First-principles data

At the DFT (r2SCAN) level, Ca1 Ge2 Ru2 [I4/mmm] shows a formation energy of -0.56 eV per atom.
At the r²SCAN+rVV10 level, Pb2CdO2ICl [Cm] shows a formation energy of -1.32 eV per atom.
According to DFT (r2SCAN), O7 Pb2 Sr1 Zr1 [C2] has a formation energy of -2.07 eV per atom.
According to r²SCAN+rVV10, Ag1 Co1 Cu1 Ni1 [Pmm2] has a formation energy of 0.27 eV per atom.
At the GAM level, Ti3Ir2PdGaAl2 [Amm2] (remark: doubtful: it relaxed to a cell whose proportions differ from the given one's by over 8%) shows a formation energy of -0.65 eV per atom.
At the DFT (PBEsol) level, Bi1 Na1 O1 Te1 [P4/nmm] shows a formation energy of -0.80 eV per atom.
According to hybrid DFT (HSE06), CdZn3S2Se2 [Amm2] has a formation energy of -0.86 eV per atom.
At the DFT (PBEsol) level, Al3 In1 O6 [R-3] shows a formation energy of -2.61 eV per atom.
At the DFT (PBEsol) level, TiGeTe [P4/nmm] shows a formation energy of -0.65 eV per atom.
According to DFT (LDA), Al3 Ca2 Cu1 [R-3m] has a formation energy of -0.34 eV per atom.
According to hybrid DFT (HSE06), Au2 Sc1 Ti1 [Pmma] (remark: doubtful: the cell isn't fully relaxed) has a formation energy of -0.61 eV per atom.
According to LAK, Hf2 Ni1 Ru3 [R-3m] (remark: doubtful: it includes the strain energy of another functional's geometry) has a formation energy of -0.38 eV per atom.
According to TPSS, C15 TaV2 [Fd-3m] has a formation energy of -0.11 eV per atom.
At the r²SCAN+SOC level, SrCa3Ag6In2 [R3m] shows a formation energy of -0.33 eV per atom.
At the AM05 level, MgSn5 [Cmmm] shows a formation energy of -0.05 eV per atom.
According to hybrid DFT (HSE06), MoNbRuCu [P2/m] has a formation energy of 0.06 eV per atom.
At the DFT (r2SCAN) level, Cu1 P1 Pt1 Te2 [Cmc21] shows a formation energy of -0.27 eV per atom.
According to DFT (r2SCAN), Pb2 S1 Sc2 Te4 [R3m] (remark: doubtful: it includes the strain energy of another functional's geometry) has a formation energy of -0.96 eV per atom.
At the DFT (PBEsol) level, Al2 In4 N3 P3 [C222] shows a formation energy of -0.21 eV per atom.
According to DFT (LDA), Mo3 Nb4 Pt1 [Pmmm] (remark: doubtful: it includes the strain energy of another functional's geometry) has a formation energy of -0.21 eV per atom.
At the MACE-MPA-0 (machine-learned potential) level, Al5 Ir4 Ti1 [P4/mmm] shows a formation energy of -0.84 eV per atom.
At the hybrid DFT (HSE06) level, Ba2CuAg3O4 [C2/m] shows a formation energy of -1.21 eV per atom.
At the MS2 level, LaRu2Ga3 [P6/mmm] shows a formation energy of -0.45 eV per atom.
At the DFT (r2SCAN) level, Zr2Cu4ZnAl [P-3m1] shows a formation energy of -0.32 eV per atom.